At the ωB97M-V//ωB97X-D3(BJ) level, bond cleavage in isolated MoCl⁻ to give Mo + Cl⁻ (remark: not checked against measurements; a ground state's spin is unsure) shows a 0 K dissociation energy of 1.38 eV.
According to ωB97M-V//ωB97X-D3(BJ), the gas-phase dissociation Mo(CO)4(NH3)⁺ → Mo(CO)4 + NH3⁺ (remark: not checked against measurements; far from the other functionals) has a 0 K dissociation energy of 4.30 eV.
According to ωB97M-V//ωB97X-D3(BJ), the dissociation of rearranged CrI<sub>2</sub>⁺ into CrI and I⁺ in the gas phase (remark: not checked against measurements; includes a large, rough spin-orbit shift) has a 0 K dissociation energy of 3.71 eV.
At the ωB97M-V//ωB97X-D3(BJ) level, gas-phase fragmentation of the SbH<sub>2</sub>Cl⁻ anion to H⁻ and neutral SbHCl (remark: not checked against measurements) shows a 0 K dissociation energy of 2.86 eV.
At the ωB97M-V//ωB97X-D3(BJ) level, the gas-phase dissociation Mo(EtCp)(CO)⁻ → Mo(CO) + EtCp⁻ (remark: not checked against measurements; a ground state's spin is unsure) shows a 0 K dissociation energy of 3.14 eV.
According to ωB97M-V//ωB97X-D3(BJ), the gas-phase dissociation CF3CHFCF3⁻ (much stretched) → i-C3F7 + H⁻ (parent molecule: 1,1,1,2,3,3,3-heptafluoropropane) (remark: not checked against measurements) has a 0 K dissociation energy of 3.71 eV.
At the ωB97M-V//ωB97X-D3(BJ) level, the gas-phase dissociation Hf(NMe2)3(NEtMe)⁺ → Hf(NMe2)3⁺ + NEtMe (remark: not checked against measurements) shows a 0 K dissociation energy of 2.48 eV.
At the ωB97M-V//ωB97X-D3(BJ) level, the gas-phase dissociation Al(tBu)Cl2⁺ → Al(tBu)Cl + Cl⁺ (remark: not checked against measurements) shows a 0 K dissociation energy of 9.43 eV.
At the ωB97M-V//ωB97X-D3(BJ) level, the gas-phase dissociation CI4⁺ (rearranged) → CI3⁺ + I (remark: not checked against measurements) shows a 0 K dissociation energy of 0.09 eV.
According to ωB97M-V//ωB97X-D3(BJ), the gas-phase reaction HfBr<sub>4</sub>⁻ → HfBr<sub>3</sub>⁻ + Br (remark: not checked against measurements) has a 0 K dissociation energy of 4.43 eV.
At the ωB97M-V//ωB97X-D3(BJ) level, the gas-phase dissociation AlH(OtBu)⁺ (rearranged) → AlH⁺ + OtBu (remark: not checked against measurements) shows a 0 K dissociation energy of 5.08 eV.
According to ωB97M-V//ωB97X-D3(BJ), the gas-phase reaction SnF<sub>3</sub>I⁻ → SnF<sub>2</sub>I⁻ + F (remark: not checked against measurements) has a 0 K dissociation energy of 3.16 eV.